Simulation summary

DFT-LDA gives hexagonal zirconium monoxide an average DOS within approximately ±0.4 eV of the Fermi level of 0.119 states/eV per atom.
PET-OMat-S (machine-learned potential) gives wurtzite magnesium selenide a ΔE relative to the NiAs-type structure of -31.18 meV/atom.
DFT-LDA predicts that RhIr4Al5 (space group P4/mmm) has an average DOS within approximately ±0.2 eV of the Fermi level of 0.227 states/eV per atom.
GGA-PBEsol gives Mo$_{2}$RuNi (space group Pmm2) (remark: without LO-TO splitting) a highest-frequency Γ mode without LO–TO splitting of 239 cm-1.
SevenNet-0+D3(BJ) (machine-learned potential) gives MgZnCd$_{2}$S$_{2}$Se$_{2}$ (space group Pm) a B$_{0}$ of 56 GPa.
HSE gives BaRh$_{3}$B$_{2}$ (space group P6/mmm) (-2% (0001) biaxial strain) a lowest zone-center optical phonon frequency (negative if imaginary) of 92.54 cm-1.
EV93 predicts that Ga$_{3}$BP$_{4}$ (space group R3m) (under 5 GPa pressure) has a theoretical minimum direct band gap of 0.978 eV.
HSE gives Sn$_{3}$GeO$_{8}$ (space group P-4m2) (remark: doubtful: it includes the strain energy of another functional's geometry) an enthalpy of formation of -1.58 eV/atom.
r2SCAN+SOC gives HfTiSi (space group P4/nmm) an enthalpy of formation of -0.78 eV/atom.
r²SCAN gives Ir$_{2}$CoNiCu$_{2}$Al$_{6}$ (space group I4mm) an enthalpy of formation of -0.63 eV/atom.
GGA-PBEsol predicts that Fr2CaH4 (space group I4/mmm) (remark: without LO-TO splitting) has a highest-frequency Γ mode without LO–TO splitting of 1028 cm-1.
optPBE-vdW gives W3MoS2Se6 (space group P3m1) (+1.5% biaxial strain in the (0001) plane) a strain energy of 6.051 meV/atom and a half-trace of the in-plane stress tensor (compression negative) of 3.111 GPa.
GGA-PBEsol gives Ba$_{2}$CuO$_{2}$F (space group R-3m) (+2% (0001) biaxial strain) a strain energy of 3.757 meV/atom and a half-trace of the in-plane stress tensor (compression negative) of 1.386 GPa.
PET-MAD-S 1.6 (machine-learned potential) predicts that Cd2Zn3O5 (space group Cm) (+2.4% uniaxial strain along [100]) has a strain energy of 2.929 meV/atom and a stress along the uniaxial loading direction (positive for tension) of 2.890 GPa.
GGA-PBEsol gives BaNi$_{2}$Si$_{2}$N (space group I4/mmm) a B$_{0}$ of 129 GPa.
PET-OMat-S (machine-learned potential) predicts that K$_{2}$CaSnS$_{4}$ (space group P2/m) has an average volume per atom of 25.8 Å³ per atom.